Calculated properties

[HSE06 on r2SCAN geometries] cubic aluminium arsenide (AlAs) in F4̄3m, No. 216, Al knock-on, bonded to 4 As, 144-atom cell at 0 K, kicked along [0.27 -0.77 1], 48° from pointing at a bonded neighbour, on a line that passes 1.0 Å from the Al atom 3.9 Å ahead, one trajectory after a recoil of 10.9 eV (remark: not checked against measurements): total formation energy of the relaxed residual defects = 5.48 eV
[PBEsol on HSE06 geometries] orthorhombic hafnium(IV) oxide (HfO₂) in Pca2₁, No. 29, complex of a scandium dopant on a hafnium site and a tantalum dopant on a hafnium site (Sc_Hf–Ta_Hf), charge +1, spin 1/2, about C1 symmetry, nucleus: O with 3 Hf at 2.01 to 2.23 Å, 2.57 Å from the atom with the most spin (remark: the electron may be partly the host's own): isotropic hyperfine parameter a for ¹⁷O = -8.84 MHz, anisotropic ¹⁷O hyperfine coupling constant b (A∥ = a + 2b) = -18.9 MHz, e²qQ/h for ¹⁷O = 1.82 MHz, spin-up minus spin-down electron count in the atom's Voronoi cell = 0.120 electrons
[PBEsol (partly with r2SCAN force constants) + T-matrix and Boltzmann transport] beta-Ga2O3 in C2/m, Rh on Ga's site, octahedral Ga site, neutral, 1e20 defects/cm³, averaged over directions (remark: the same calculation in r2SCAN missed its lab check): LTC at 300 K with the defect modelled solely by its mass difference ΔM = 16.6 W/(m·K), lattice thermal conductivity at 300 K with defect scattering from force-constant changes only = 16.3 W/(m·K)
[HSE06 hybrid DFT] zinc-blende GaAs in F-43m, Nb on Ga's site, net spin 1 μB at charge +1 and 2 μB at charge 0 (remark: such values missed their lab check): Franck–Condon energy E_FC in final charge state +1, from the ground-state geometry of initial charge state 0 = 0.10 eV, S_HR in charge state +1, from the geometry of charge state 0 = 4.9, effective harmonic phonon energy of the q = +1 potential energy curve in the +1/0 configuration coordinate diagram = 20 meV, Franck–Condon energy E_FC in final charge state 0, from the ground-state geometry of initial charge state +1 = 0.11 eV, S_HR in charge state 0, from the geometry of charge state +1 = 4.9, effective harmonic phonon energy of the q = 0 potential energy curve in the +1/0 configuration coordinate diagram = 21 meV
[LAK with a full core hole on r2SCAN geometries] amorphous phase of In-Ga-Zn-O with 3:2:1 cation stoichiometry, O atom (neighbours Ga at 1.90 Å (which has 5 O), In at 2.10 Å (6 O), In at 2.15 Å (6 O)), defect-free, quenched sample 3, 1 eV broadening, energy scale calibrated to ZnO's measured peak (remark: not checked against measurements; a learned potential made the glass): O K-edge absorption intensity at the top of peak 1 of 4 (as a cross section) = 0.90 Mb, σ_abs at O K-edge peak 2 of 4 = 0.86 Mb, oxygen K-edge X-ray absorption cross section at peak 3 of 4 = 0.73 Mb, O K-edge XAS peak cross-section (peak 4 of 4) = 0.33 Mb
[r2SCAN-D4/SMD//B3LYP-D4] the aqueous reaction SiH3(CH3) + H2O2 → SiH2(OH)(CH3) + H2O, undissociated molecules at 1 mol/L in pure water, no explicit solvent (remark: checked against only a few measurements): Gibbs free energy change for the reaction at 25 °C = -419.3 kJ mol⁻¹
[DD-PBE0 on HSE06 geometries] A-lanthanum sesquioxide, complex of a zirconium dopant on a lanthanum site and an oxygen vacancy defect (Zr_La–Vac_O), charge 0, spin 1/2, on the O site with 4 La at a mean 2.39 Å, about Cs symmetry, nucleus: La with 7 O at 2.37 to 2.88 Å, 3.62 Å from the atom with the most spin, mean of 2 alike (remark: hardly checked against measurements for such a metal; this charge is never the stable one; the orbital term is left out, and may be large; the isotropic part lacks core polarization): A_iso(¹³⁹La) = -14.1 MHz, anisotropic HF constant b of ¹³⁹La (defined by A∥ = a + 2b) = 2.46 MHz
[r2SCAN meta-GGA] InGaZnO₄ (amorphous, quench rate = 270 K/ps), O atom (bonded to 2 Ga and 1 Zn; 3.34 Å from the defect) at an O vacancy with one H 2.3 Å away (charge -1; as H on metal; the missing O was bonded to 2 In and 2 Zn; the metals nearest to the vacant site are Zn at 1.6 Å, In at 1.8 Å, Zn at 1.9 Å, In at 2.3 Å and Ga at 3.4 Å) (remark: such values missed their lab check; a learned potential made the glass; it may ionize in a larger cell; metals trap two of the electrons, and in HSE06 such forms are almost never as stable as charge +1): ¹⁷O QCC (C_Q) = 5.57 MHz, quadrupolar asymmetry = 0.28
[DFT (PBEsol)] α-cristobalite SiO2(101) with 4.9 single silanols per nm², band of the antisymmetric N-H stretch of NH2 bonded to N and Ru (one mode per cell) at the reacting site after the step O-Ru(EtCp)* + N2H4 → O-Ru(NHNH2)* + EtCpH (earlier: Ru(EtCp)(dmpd) binds at O-H and loses dmpd as Hdmpd; dmpd = 2,4-dimethylpentadienyl), 1.6 nm² cell (remark: such values missed their lab check in r2SCAN+rVV10; the product may have lower forms): harmonic frequency ω = 3387 cm^-1
[r2SCAN meta-GGA] amorphous Ga-Zn oxide (Ga:Zn = 1:5), O atom (bonded to 1 Ga and 3 Zn; 2.59 Å from the defect) at an O vacancy holding one H (charge -1; as H on metal; the missing O was bonded to 4 Zn; nearest metals Zn at 1.6 Å, Zn at 1.7 Å, Zn at 1.7 Å, Zn at 2.2 Å and Zn at 3.5 Å) (remark: such values missed their lab check; a learned potential made the glass; metals trap two of the electrons, and in HSE06 such forms are almost never as stable as charge +1): ¹⁷O QCC (C_Q) = -3.13 MHz, quadrupolar asymmetry = 0.41
[optB86b-vdW] monolayer PtSe2 on a polar monolayer of α-In2Se3-type Ga2S3, 1×1 on 1×1 cells, the polar layer strained to fit, the polar layer's dipole towards PtSe2, which lies on its fourfold side (remark: not checked against measurements; sensitive to the choice of valence shells): interlayer binding energy E_b = 20.44 meV Å⁻², vertical distance between the nearest atomic planes of adjacent layers = 2.960 Å
[transition-state theory on r2SCAN+rVV10] clean InAs(001)-β2(2×4), reaction Zn(C2H5)2(g) → ZnC2H5* + C2H5* (dissociative adsorption) at the two atoms of one dimer (bare As and bare As), the dimer is a top one, 2.96 nm² cell (remark: this method missed its lab check on barriers; a lower path may exist): lg(k/s⁻¹), adsorbed state → TS, at 400 °C = 2.0, lg(k/s⁻¹), adsorbed state → TS, at 550 °C = 4.0, lg(k/s⁻¹), adsorbed state → TS, at 700 °C = 5.4
[r2SCAN meta-GGA] B at the Cu(111)/TaN(0001) coincidence interface with N-terminated WC-type TaN, one solute atom per 0.66 nm², matched at 4:3 surface cells, rotated by 30°, TaN strained by -0.6% and -0.6% (remark: not checked against measurements; an idealized interface, with no sites tried inside the TaN; the fracture surfaces are metastable): E_seg^FS, interstitial solute from bulk Cu to the Cu fracture surface (negative = bound) = -0.36 eV
[r2SCAN+rVV10] Mg-substituted ZnS in the zinc blende structure, with a Mg cation site fraction of 33.3%, stress-free, one quasi-random Zn32Mg16S48 cell (remark: not checked against measurements): a-axis length = 5.462 Å
[DFT (PBEsol)] cubic ruthenium monoaluminide (RuAl) in Pm3̄m, No. 221, germanium atoms randomly occupying aluminum lattice sites, 25.0 per 100 lattice sites, or 50% of the Al sites: root-mean-square displacement of atoms from their ideal lattice positions = 0.05 Å, maximum principal strain relative to the perfect crystal at equal volume, in any cell, ±2 percentage points = 0.2 %
[G0W0@ωB97X-D3(BJ)//ωB97X-D3(BJ)] gaseous BI2, name: boron diiodide (remark: not checked against measurements): E_B of occupied level 1 (numbered from the HOMO, degenerate levels grouped) = 8.2 eV, E_B of occupied level 2 (numbered from the HOMO, degenerate levels grouped) = 10.0 eV, E_B of occupied level 3 (numbered from the HOMO, degenerate levels grouped) = 10.2 eV, E_B of occupied level 4 (numbered from the HOMO, degenerate levels grouped) = 11.1 eV, E_B of occupied level 5 (numbered from the HOMO, degenerate levels grouped) = 11.4 eV, E_B of occupied level 6 (numbered from the HOMO, degenerate levels grouped) = 11.7 eV
[HSE06 on r2SCAN geometries] Zn-site-doped ZnO (P63mc, [Re]/([Re]+[Zn]) = 2.78%, N_Re = 1.2×10²¹ cm⁻³), periodic array of neutral dopants, at the undoped r2SCAN lattice, site symmetry 1, no spin-orbit coupling (remark: not checked against measurements; another form is close in energy, and other methods may prefer it; one dopant per cell can't show mixed charge states): number of free carriers per dopant atom in the host bands = 0.00
[ωB97M-V/SMD//B3LYP-D4] first intermediate in the aqueous cleavage of the B-O bond of B(OH)2-OSi(OH)3 (a cluster model of borosilicate glass) by water, 4 further explicit waters, in pure water, associative path; at this point: adduct: WBI(B–O_leaving) = 0.83, IAO atomic charge at the B centre = 0.89 e, net atomic charge of the leaving O from IAO population analysis = -0.89 e
[RPBE//r2SCAN+rVV10] (0001) LaF₃ surface, reaction La(CF3COO)2* + F* + CF3COOH(g) → La(CF3COO)3* + HF(g) at a top La atom (originally bonded to 9 F), 1.33 nm² cell (remark: not checked against measurements): ΔE_uptake of the ligand = 0.51 eV
[r2SCAN meta-GGA] silicon-doped AlP (F-43m) with a dopant concentration of 3.8×10²⁰ atoms/cm³ (1.56% of the aluminum replaced), periodic array of neutral dopants, at the undoped r2SCAN lattice (remark: the same calculation in HSE06 missed its lab check): relative change in optical effective mass due to spin-orbit coupling for the undoped host with rigid bands at the same electron density = 0.0 %
[RPBE on rescaled rev-vdW-DF2 geometries] N-terminated ε-TaN(101̄1) with one Ta atom 3.3 Å below the surface replaced by W (remark: the same calculation in rev-vdW-DF2 missed its lab check on pure metals): formation energy of substitutional W on the Ta site (referenced to the elemental solids) = 1.42 eV
[ωB97M-V//r2SCAN+rVV10] COS on the fully Si–H terminated Si(111) surface, coverage 0.87 per nm², intact (remark: not checked against measurements): E_ad (negative values indicate attraction to the surface) = -0.20 eV
[r2SCAN molecular dynamics] boron nitride (BN), B knock-on, hexagonal BN structure, bonded to 3 N, 192-atom cell at 0 K, at r2SCAN+rVV10's lattice, kicked about 3° off [11-20], 33° from pointing at a bonded neighbour, on a line that passes 0.1 Å from the B atom 2.5 Å ahead (remark: not checked against measurements): TDE for any surviving defect = 77.5 eV, TDE for Frenkel pair production (PKA or any other atom) = 77.5 eV
[DD-r2SCAN] C in Fd-3m, Pd on C's site, net spin 0 μB at charge +2 and 1 μB at charge +1 (remark: such values missed their lab check): Franck–Condon energy E_FC in final charge state +2, from the ground-state geometry of initial charge state +1 = 0.28 eV, S_HR in charge state +2, from the geometry of charge state +1 = 7.6, effective harmonic phonon energy of the q = +2 potential energy curve in the +2/+1 configuration coordinate diagram = 37 meV, Franck–Condon energy E_FC in final charge state +1, from the ground-state geometry of initial charge state +2 = 0.28 eV, S_HR in charge state +1, from the geometry of charge state +2 = 7.6, effective harmonic phonon energy of the q = +1 potential energy curve in the +2/+1 configuration coordinate diagram = 37 meV